DFT results

Formula	Symmetry	Case	Functional	Remark	Result
Sc4Pd5Ag	P4/mmm, #123	-	r2SCAN	-	N(E) within ~0.2 eV of EF 0.531 states/eV per atom
Mn2RuC6N6	P-31m, #162	neutral H_i, 30 atoms per supercell	r2SCAN+rVV10	-	total spin magnetic moment of the cell 1 μ_B; maximum site-projected spin moment 4.432 μ_B
HNiOF	R3m	Pd substituting for Ni, 1 in 7	PBEsol+DMFT	-	long-time d-shell moment in the paramagnet (maximum over sites) 1.904 μ_B; largest instantaneous d-electron local moment 1.929 μ_B
ZrS2	-	two-dimensional crystal	LDA	-	ionisation energy 6.64 eV
LaAuSi	P-6m2	(11-20) surface, 8.6 Å film	MS1	-	N(E) within ~0.2 eV of EF 0.554 states/eV per atom
MnRuCoSn	F-43m, #216	-	PBEsol	-	N(E) within ~0.2 eV of EF 0.754 states/eV per atom; average Fermi velocity 1.716 10⁵ m/s; near-EF spin polarization 81.73 %; shear modulus (VRH average) 80.44 GPa; Young's modulus (Voigt–Reuss–Hill average) 213.3 GPa; single-crystal elastic constant C11 271.0 GPa
Nb2MoZn	P4/mmm, #123	(1 1 0) slab, 4.6 Å slab	rev-vdW-DF2	-	N(E) within ~0.2 eV of EF 1.461 states/eV per atom
D019 Co3Pt	-	-	HSEsol	-	calculated band gap 0.00 eV
EuGa2Al2	I4/mmm	neutral Ga-on-Al antisite, 25-atom cell, from the pure elements	HSE06	doubtful: it includes the strain energy of another functional's geometry	ΔEf 0.00 eV
Ti4NbCo5	P4/mmm, #123	-	PET-OMat-S (machine-learned potential)	-	mean atomic volume 13.4 Å3/atom
RhAu3Cu4	C2/m	-	r2SCAN	-	shortest interatomic distance 2.621 Å
CaScTiPt2	I-4m2, #119	-	PBEsol	-	bulk modulus B0 108 GPa
MoCr4	I4/m	(100) surface, 16.1 Å film	LDA	-	calculated band gap 0.00 eV
Sc2PtSn	P21/m, #11	(0 1 0) slab, 8.8 Å slab	r2SCAN	-	mean nearest-neighbor separation 2.723 Å; distance between the top and bottom atomic planes of the slab 7.170 Å; shortest interatomic distance 2.564 Å
VB	Pnma	neutral V vacancy, 32-atom cell	r2SCAN	-	average outward movement of the atoms coordinating the defect site -0.020 Å; greatest distance moved by any host atom 0.068 Å
Ba5Al6	P-6m2, #187	-	r2SCAN	-	N(E) within ~0.4 eV of EF 0.637 states/eV per atom